DFT results

| Crystal | Case | Theory | Remark | Result |
|---|---|---|---|---|
| gaseous ZrCp(OH)3⁻ | doublet, anion of: (cyclopentadienyl)trihydroxozirconium | ωB97X-D3(BJ) | the ion is at best metastable | shortest center-to-ligand Zr-C distance 2.518 Å; maximum centre-to-ligand Zr–C distance 2.602 Å; shortest center-to-ligand Zr-O distance 2.061 Å; maximum centre-to-ligand Zr–O distance 2.095 Å; smallest Cp–Zr–O bond angle 103 degrees; largest Cp(centroid)–Zr–O angle 161 degrees |
| gaseous ZrCp(NH2)⁺ | doublet, cation of: amido(cyclopentadienyl)zirconium | ωB97X-D3(BJ) | - | shortest center-to-ligand Zr-C distance 2.367 Å; maximum centre-to-ligand Zr–C distance 2.533 Å; Zr–N distance 2.019 Å; angle between the Zr–Cp centroid vector and the Zr–N bond 154 degrees |
| gaseous ZrCp2Me2 | name: bis(cyclopentadienyl)dimethylzirconium | ωB97X-D3(BJ) | - | shortest center-to-ligand Zr-C distance 2.262 Å; maximum centre-to-ligand Zr–C distance 2.527 Å; ∠C–Zr–C 98 degrees; ∠(C–Zr–Cp_cent) 105 degrees; centroid–Zr–centroid angle of the Cp rings 133 degrees |
| gaseous ZrCpMe3 | name: (cyclopentadienyl)trimethylzirconium | ωB97X-D3(BJ) | - | shortest center-to-ligand Zr-C distance 2.230 Å; maximum centre-to-ligand Zr–C distance 2.509 Å; min ∠C-Zr-C 106 degrees; largest angle subtended at Zr by two C atoms 107 degrees; C-Zr-Cp angle (min.) 112 degrees; maximum C–Zr–Cp_cent angle 113 degrees |
| gaseous Zr(MeCp)2Me(OMe) | - | PBE0-D3(BJ) | - | shortest centre–ligand Zr–C bond length 2.281 Å; r_max(Zr–C), central atom to ligand 2.570 Å; Zr-O bond length (central atom to ligand) 1.939 Å; intrinsic atomic orbital partial charge on the central zirconium 1.34 e; Bader partial charge on the Zr centre 2.21 e |
| gaseous ZrCpMe⁺ | doublet, cation of: (cyclopentadienyl)(methyl)zirconium | ωB97X-D3(BJ) | - | shortest center-to-ligand Zr-C distance 2.153 Å; maximum centre-to-ligand Zr–C distance 2.458 Å; ∠(C–Zr–Cp_cent) 111 degrees |